Simulation summary

[hybrid DFT (HSE06)] MnFe3B4 (Pmm2), neutral O interstitial, 32-atom cell: DOS near E_F (about ±0.4 eV) = 0.214 states/eV per atom, spin polarization P close to the Fermi level = -20.12 %, net spin magnetic moment per cell = 38.98 μ_B, maximum local spin moment = 2.886 μ_B
[hybrid DFT (HSE06)] CrRh2 (P-62m) (remark: doubtful: it includes the strain energy of another functional's geometry): formation energy from the elements = 0.3 eV per atom
[DFT (r2SCAN)] Na3H2I (Immm), (100) surface, 8.6 Å film: CBM depth below vacuum = 0.8 eV
[DFT (r2SCAN)] Y4C5 (Pbam), B substituting for C (site 1 of 3), 1 in 20: cell parameter a = 6.618 Å, lattice parameter b = 11.92 Å, c-axis length = 3.707 Å, mean dopant-site bond length (CN = 6) = 2.554 Å, ΔV_atom/V_atom = 0.890 %
[DFT-PBEsol] D0c Pt3Al, Mg incorporated on the Al sublattice (MgAl), 12.5% Mg doping: DOS near E_F (about ±0.4 eV) = 0.583 states/eV per atom
[optB88-vdW] Ta2O5 (Cmmm), Mo incorporated on the Ta sublattice (MoTa), 12.5% Mo doping: net spin magnetic moment per cell = 1 μ_B, maximum local spin moment = 0.725 μ_B
[DFT-PBEsol] HfTiNbSi6(110) surface (Imm2), film thickness 4.6 Å: theoretical electronic band gap = 0.0 eV
[optB88-vdW] Nb12Al3Sn (Pmmm), neutral Nb-site vacancy (VNb) (site 3 of 5), supercell of 32 atoms: DOS near E_F (about ±0.4 eV) = 1.148 states/eV per atom
[DFT (LDA)] TiTa2 (I4/mmm), Hf substituting for Ta, 1 in 18 (remark: doubtful: it includes the strain energy of another functional's geometry): energy of substitution = 0.2 eV
[GAM] SrZn2Al6 (P4/mmm): DOS near E_F (about ±0.4 eV) = 0.424 states/eV per atom
[hybrid DFT (HSE06)] BaI2O6 (C2/c): cell parameter a = 12.45 Å, lattice parameter b = 8.383 Å, c-axis length = 8.335 Å, volumetric mass density = 4.701 g/cm^3, average nearest-neighbor distance = 1.908 Å, conventional unit-cell parameter β = 127.7 ° [experiment: density = 5.23 g/cm³ (293 K)]
[hybrid DFT (HSE06)] Sc2ZrS3 (P63/mmc), neutral interstitial S (S_{i}), 36-atom cell, μ_i = μ_i(pure element) (remark: doubtful: it includes the strain energy of another functional's geometry): ΔE_f = 1.5 eV